Crystal & Space group & Case & Method & Result \\
\hline
Cl-decorated (10$\bar{1}$2)[1$\bar{2}$10] symmetric tilt grain boundary in hcp Ru & - & occupying Ru lattice sites, 1.46 solutes per nm² & DFT (r2SCAN) & nearest-neighbour Cl–Ru spacing (minimum) 2.28 angstrom; Bader charge of the Cl solute -0.54 e; expansion normal to the boundary relative to the clean boundary -0.01 angstrom \\
RuAl & Pm-3m & Cl trapped at a vacancy of Al, Cl next to 8 Ru and 6 Al & DFT (r2SCAN) & nearest Cl–Ru separation 2.42 angstrom; nearest Cl–Al separation 3.10 angstrom; Cl–vacancy distance (vacancy on the nearest ideal Al site) 0.00 angstrom \\